First-principles data

| Compound | Space group | Case | Functional | Remark | Result |
|---|---|---|---|---|---|
| WTiO4 | P21 | (001) surface, 15.2 Å film | HISS+SOC | - | calculated lowest direct band-gap energy E_dir 0.737 eV |
| PbF₃ | - | thin film exposing the (001) face, thickness of about 9 Å, with substitution of the outermost F by Cl | HISS | - | calculated lowest direct band-gap energy E_dir 4.304 eV |
| monoclinic RhBr₃ | No. 12 | free-standing 2D crystal, 1-layer-thick film | HISS | - | calculated lowest direct band-gap energy E_dir 3.672 eV; m_h* (harmonic average over directions) 4.114 m_e |
| monoclinic RuBiO₄ | No. 14 | (001) surface plane, d_slab = 7.3 Å | LDA | doubtful: the gap is so narrow that the bands may be crossed or inverted | calculated lowest direct band-gap energy E_dir 0.037 eV |